With PBEsol, we obtain for a neutral Hf vacancy (11-fold site) in Hf6BGe2 in P31m (27-atom cell, from the pure elements) an E$_f$ of 3.68 eV.

Calculations on the (11-20) Hf$_2$Ni$_4$ZnAl surface in P-3m1 (10.1 Å thin film) with HSE06 yield a calculated bandgap of 0.00 eV.

Calculations on Li at the Pt position (LiPt) in Pt$_3$Al in Pm-3m (1 of 24 replaced) with HSE06 (remark: doubtful: it includes the strain energy of another functional's geometry) yield a substitution energy of -0.52 eV.

Calculations on Ag at the Co position (AgCo) in dicobalt boride (Co$_2$B) in I4/mcm (1 of 16 replaced) with r²SCAN yield an a-axis length of 4.981 angstrom, a lattice constant c of 4.292 angstrom, an average distance from the dopant site to its 15 nearest neighbors of 2.542 angstrom and a change in average atomic volume of 3.207 %.

Calculations on CuAgCr$_2$Sn$_2$Se$_8$ in Imm2 with PBEsol+DMFT yield a highest long-lived on-site d-electron moment in the paramagnetic (PM) phase of 3.284 Bohr magnetons and a largest equal-time local magnetic moment of any d shell of 3.496 Bohr magnetons.

With r²SCAN, we obtain for Pb at the Sn position (PbSn) in AgCu$_4$Sn in F-43m (1 of 4 replaced) a substitution energy of 0.51 eV.

With PBEsol, we obtain for the (001) o-thulium manganite surface (5.2 Å thin film) a D(E) averaged from about 0.2 eV below to about 0.2 eV above E$_F$ of 2.011 states/eV per atom and a spin polarization around the Fermi energy of -52.08 %.

With r2SCAN+SOC, we obtain for the (10-10) YGa$_3$Al$_2$ surface in P-3m1 (7.8 Å thin film) (remark: doubtful: it includes the strain energy of another functional's geometry) a surface energy γ of 0.93 J m⁻².

With r²SCAN, we obtain for S at the As position (SAs) (site 2 of 3) in CuSn$_2$As$_3$ in Cc (1 of 18 replaced) an a-axis length of 7.216 angstrom, a unit-cell parameter b of 12.47 angstrom, a lattice constant c of 7.233 angstrom, an average distance from the dopant site to its 4 nearest neighbors of 2.581 angstrom and a change in average atomic volume of 0.057 %.

With PBEsol, we obtain for the (100) KEuPdO$_3$ surface in C2/m (18.9 Å thin film) a surface energy γ of 0.60 J m⁻².

With SOGGA, we obtain for a (10-11) film of Ni2AuIn4 (about 7 Å thick (on the ordered crystal's own axes), with Sn for the outermost In) a vacuum work function of 4.18 eV.

Calculations on a sheet of WMo2Se3Te3 in Cm (1 layer) with rev-vdW-DF2 (remark: doubtful) yield a VBM depth below vacuum of 5.07 eV.

Calculations on a neutral Ag vacancy defect (VAg) (site 5 of 7) in Ag$_{14}$GaSn in Amm2 (32-atom supercell, referenced to the pure elements) with vdW-DF-cx (remark: doubtful: it includes the strain energy of another functional's geometry) yield an E$_f$ of 1.36 eV.

Calculations on PdSnS in Pca21 with r²SCAN yield an a-axis length of 6.180 angstrom, a unit-cell parameter b of 6.186 angstrom and a lattice constant c of 6.150 angstrom.

Calculations on the (10-10) Sc$_2$Zn$_2$O$_5$ surface in P-3m1 (5.5 Å thin film) with optPBE-vdW (remark: doubtful: it includes the strain energy of another functional's geometry) yield a surface energy γ of 0.88 J m⁻².

Calculations on In3As2Sb in Cmc21 with MACE-MPA-0 (machine-learned potential) yield a frequency of the lowest Γ-point optical mode (negative values denote imaginary frequencies) of 33.78 cm-1.

Calculations on Hf$_2$TiRh$_3$ in P4/mmm with MS0 (remark: doubtful: it includes the strain energy of another functional's geometry) yield a ΔH$_f$ of -0.88 eV per atom.

Calculations on the (110) TiNb$_2$C$_2$ surface in C2/c (13.3 Å thin film) with HSE06 (remark: doubtful: it includes the strain energy of another functional's geometry) yield a surface energy γ of 3.33 J m⁻².

With r²SCAN, we obtain for Mn4Cr3Ru in Pmmm (remark: doubtful: the cell is unstable against strain in DFT) a G$_{Hill}$ of 81.09 GPa, a Young's modulus (Voigt–Reuss–Hill average) of 193.9 GPa, a VRH Poisson's ratio of 0.196, a polycrystalline longitudinal sound velocity of 5.478 km s⁻¹, a v$_t$ (polycrystal) of 3.369 km s⁻¹ and a Θ$_D$ (elastic) of 460.9 K.

With PET-MAD-S 1.6 (machine-learned potential), we obtain for Ta substituting for Hf in HfNiCuIn in P-3m1 (1 in 8) a substitution energy of 1.10 eV.

Calculations on Zn substituting for Si (site 2 of 2) in moganite (SiO2) in C2/c (1 in 18) with r2SCAN+D4 yield a substitution energy of 9.84 eV.

Calculations on a neutral Cu vacancy defect (VCu) in NiAgCu$_2$ in P4/mmm (32 atoms per supercell) with r²SCAN yield a D(E) averaged from about 0.4 eV below to about 0.4 eV above E$_F$ of 0.716 states/eV per atom.

Calculations on the (10-11) Ni$_2$Se$_3$ surface in R-3c (7.5 Å thin film) with r²SCAN yield a D(E) averaged from about 0.2 eV below to about 0.2 eV above E$_F$ of 0.672 states/eV per atom.

With PET-OMat-S (machine-learned potential), we obtain for neutral Zn on the Cd site (ZnCd) (site 2 of 2) in CdZnSeTe in I2$_1$2$_1$2$_1$ (32-atom supercell, referenced to the pure elements) an E$_f$ of -0.06 eV.

Calculations on Ta substituting for Zr in ZrPdSi in Pnma (1 in 8) with r2SCAN+D3(BJ)-ATM yield a calculated HOMO-LUMO gap of 0.000 eV.

Calculations on Li4MgZnCd2As4 in I-42m with rVV10 yield a harmonic average of the effective mass of holes over crystal directions of 0.113 m_0.

With r2SCAN-L, we obtain for RbAgI$_2$ in I-4m2 a calculated lowest direct band-gap energy E$_{dir}$ of 2.562 eV.

With AM05, we obtain for Ni substituting for Pt (4-fold site) in Ba2Pt3CuGe4 in C222 (1 in 9) (remark: doubtful: it includes the strain energy of another functional's geometry) a substitution energy of 0.83 eV.

With WC, we obtain for Ag at the Ti position (AgTi) in TiNb$_3$C$_2$As$_2$ in P3m1 (1 of 4 replaced) a D(E) averaged from about 0.4 eV below to about 0.4 eV above E$_F$ of 0.340 states/eV per atom.

Calculations on Ag at the Zn position (AgZn) in Sc$_4$CoZnGa$_2$ in R-3m (1 of 4 replaced) with PBEsol+DMFT yield a highest long-lived on-site d-electron moment in the paramagnetic (PM) phase of 0.930 Bohr magnetons and a largest equal-time local magnetic moment of any d shell of 1.633 Bohr magnetons.

With OFR2, we obtain for Lu at the Y position (LuY) in MgYCu in P-62m (16.7% Lu-doped) a D(E) averaged from about 0.4 eV below to about 0.4 eV above E$_F$ of 0.807 states/eV per atom.

Calculations on Ir$_3$Si in I4/mcm with PBEsol yield an average volume per atom of 13.6 Å³/atom.